Computed values

When the gas-phase dissociative ionization e⁻ + SnMe3(NMe2) → SnMe3⁺ + NMe2 + 2 e⁻ is calculated with r2SCAN-D4//ωB97X-D3(BJ) (remark: not checked against measurements), the thermochemical threshold at 0 K is 8.82 eV.
When the gas-phase ion-pair formation e⁻ + GaMe(OEt) → Ga(OEt)⁺ + CH3⁻ + e⁻ is calculated with PBE0-D3(BJ)//ωB97X-D3(BJ) (remark: not checked against measurements), the thermochemical threshold at 0 K is 9.72 eV.
When the gas-phase ion-pair formation e⁻ + APTES → CH3CH2OSi(CH2CH2)(OCH2CH3)2⁻ (rearranged) + CH2NH2⁺ + e⁻ (parent molecule: (3-aminopropyl)triethoxysilane) is calculated with r2SCAN-D4//ωB97X-D3(BJ) (remark: not checked against measurements), the thermochemical threshold at 0 K is 8.96 eV.
We ran ωB97M-V//ωB97X-D3(BJ) on the gas-phase reaction e + WCl5(OH2) → H2O⁺ + WCl5 + 2e (remark: not checked against measurements) and found that its thermochemical threshold at 0 K is 13.12 eV.
When the gas-phase ion-pair formation e⁻ + IrCp(C2Me2)(CO) → IrCp(C2Me2)⁻ + CO⁺ + e⁻ (C2Me2: 2-butyne) is calculated with PBE0-D3(BJ)//ωB97X-D3(BJ) (remark: not checked against measurements), the thermochemical threshold at 0 K is 15.32 eV.
When the gas-phase ion-pair formation e⁻ + SnHMe2 → SnHMe⁺ (rearranged) + CH3⁻ + e⁻ is calculated with ωB97M-V//ωB97X-D3(BJ) (remark: not checked against measurements), the thermochemical threshold at 0 K is 8.80 eV.
When dissociative electron ionisation of an isolated Sn(NH2)2 molecule into Sn(NH2)⁺, neutral NH2 and 2 outgoing electrons is calculated with ωB97M-V//ωB97X-D3(BJ) (remark: not checked against measurements), the thermochemical threshold at 0 K is 9.80 eV.
When dissociative electron ionisation of an isolated NbF5(NH3) molecule into NbF5⁺, neutral NH3 and 2 outgoing electrons is calculated with B2GP-PLYP-D3(BJ)//ωB97X-D3(BJ) (remark: not checked against measurements), the thermochemical threshold at 0 K is 14.45 eV.
We ran r2SCAN-D4//ωB97X-D3(BJ) on the reaction SiFCl2I(g) + e⁻ → SiFClI⁺(g) + Cl⁻(g) + e⁻ (remark: not checked against measurements) and found that its thermochemical threshold at 0 K is 8.91 eV.
When the gas-phase dissociative ionization e⁻ + CrO2H(OiPr) → CrO2(OiPr) + H⁺ + 2 e⁻ is calculated with PBE0-D3(BJ)//ωB97X-D3(BJ) (remark: not checked against measurements; the double hybrid and the other functionals disagree), the thermochemical threshold at 0 K is 15.75 eV.
When the ion-pair process e⁻ + W(C6H6)(CO)3 → [W(CO)3]⁻ + [C6H6]⁺ + e⁻ (gas phase) is calculated with r2SCAN-D4//ωB97X-D3(BJ) (remark: not checked against measurements), the thermochemical threshold at 0 K is 10.35 eV.
When the gas-phase dissociative ionization e⁻ + GaMe(NHtBu) → GaMe + NHtBu⁺ (rearranged) + 2 e⁻ is calculated with B2GP-PLYP-D3(BJ)//ωB97X-D3(BJ) (remark: not checked against measurements), the thermochemical threshold at 0 K is 6.87 eV.
We ran CCSD(T)//ωB97X-D3(BJ) on dissociative electron ionisation of an isolated C2F5I molecule into CF2I⁺, neutral CF3 and 2 outgoing electrons (parent molecule: pentafluoroiodoethane) and found that its thermochemical threshold at 0 K is 11.98 eV.
When the gas-phase dissociative electron attachment e⁻ + Mo(NtBu)Br → Mo(NtBu)⁻ + Br is calculated with PBE0-D3(BJ)//ωB97X-D3(BJ) (remark: not checked against measurements), the thermochemical threshold at 0 K is 3.81 eV.
When the GaI3-loss channel in gas-phase electron ionization of (GaI3)2 yielding GaI3⁺ and 2 electrons is calculated with ωB97M-V//ωB97X-D3(BJ) (remark: not checked against measurements), the thermochemical threshold at 0 K is 10.14 eV.
When the gas-phase dissociative ionization e⁻ + BMe2(NH2) → BMe(NH2)⁺ + CH3 + 2 e⁻ is calculated with B2GP-PLYP-D3(BJ)//ωB97X-D3(BJ) (remark: not checked against measurements), the thermochemical threshold at 0 K is 10.39 eV.